Simulation summary

HfNbCN (No. 160), Zr at the Nb position (ZrNb), site fraction 1/7 | PBEsol | density of states within about 0.4 eV of the Fermi level 0.298 states/eV per atom
CuAl₇ (No. 47), neutral interstitial B atom (Bᵢ), supercell of 32 atoms | PBEsol (remark: doubtful) | density of states within about 0.4 eV of the Fermi level 0.361 states/eV per atom
TaVNbN₃ (No. 143) | PBE | density of states within about 0.4 eV of the Fermi level 0.208 states/eV per atom
Mo₃ReS₅Te₃ (No. 6) | LDA (remark: doubtful) | density of states within about 0.4 eV of the Fermi level 0.340 states/eV per atom
HfTeSe (P3m1), Cl substituting for Se, 1 in 9 | LAK | density of states within about 0.4 eV of the Fermi level 0.191 states/eV per atom
V₄Co₂Ni₂SiGe₃ (No. 42) | r2SCAN (remark: doubtful) | density of states within about 0.4 eV of the Fermi level 0.498 states/eV per atom | spin polarisation near the Fermi level 81.23 %
TaVN₂ (No. 157) | PBE | density of states within about 0.4 eV of the Fermi level 0.224 states/eV per atom
CsBiO₃ (No. 221) | PBE+D3(BJ) | density of states within about 0.4 eV of the Fermi level 0.572 states/eV per atom
Hf2Ti4C3N3 (Cm), neutral Hf vacancy (next to 2 C and 4 N), 36-atom cell | r2SCAN+rVV10 | density of states within about 0.4 eV of the Fermi level 0.230 states/eV per atom
L21 VNi₂Sn | PBE (remark: doubtful) | density of states within about 0.4 eV of the Fermi level 1.187 states/eV per atom
Zr4CN3 (Pm-3m) | AM05 | density of states within about 0.4 eV of the Fermi level 0.282 states/eV per atom | energy of mixing from ZrN and ZrC in the Fm-3m structure -34.13 meV/atom
GaAl (No. 39) | optB88-vdW | density of states within about 0.4 eV of the Fermi level 0.209 states/eV per atom
rocksalt ZrC (No. 225) | PBE | density of states within about 0.4 eV of the Fermi level 0.165 states/eV per atom
shandite Ni₃Sn₂S₂, Pb at the Sn position (PbSn) (8-fold site), site fraction 1/8 | PBEsol (remark: doubtful) | density of states within about 0.4 eV of the Fermi level 0.470 states/eV per atom
YAu₄Ag (No. 216) | PBE | density of states within about 0.4 eV of the Fermi level 0.479 states/eV per atom
Co₃NiFe₈ (No. 221), neutral antisite Ni on the Co sublattice (NiCo), supercell of 24 atoms | PBEsol | density of states within about 0.4 eV of the Fermi level 0.915 states/eV per atom | spin polarisation near the Fermi level -55.08 % | net spin moment of the cell 53.09 μB | largest spin moment on one atom 2.687 μB
AgAl (P-6m2), neutral Ag vacancy, 36-atom cell | PBE (remark: doubtful) | density of states within about 0.4 eV of the Fermi level 0.258 states/eV per atom
WTi₅C₆ (No. 2), B at the C position (BC) (next to 4 Ti and 2 W), site fraction 1/18 | LDA | density of states within about 0.4 eV of the Fermi level 0.272 states/eV per atom
WTi3C4 (R-3m) | PBEsol | density of states within about 0.4 eV of the Fermi level 0.280 states/eV per atom
MoN (No. 194), vanadium at the Mo position (site 1 of 2), site fraction 1/16 | PBEsol | density of states within about 0.4 eV of the Fermi level 0.408 states/eV per atom
Pt4GeSi (C2/m), Zn substituting for Si, 1 in 4 | PBE (remark: doubtful) | density of states within about 0.4 eV of the Fermi level 0.322 states/eV per atom
antiperovskite Sc₃AlC | PBEsol | density of states within about 0.4 eV of the Fermi level 0.449 states/eV per atom
Ag₂Cu₂Al (No. 160) | revTPSS | density of states within about 0.4 eV of the Fermi level 0.285 states/eV per atom
face-centered cubic Rh, Fe at a substitutional site (FeRh), x_Fe = 12.5% | r2SCAN | density of states within about 0.4 eV of the Fermi level 1.083 states/eV per atom | spin polarisation near the Fermi level 3.36 % | net spin moment of the cell 4.659 μB | largest spin moment on one atom 3.474 μB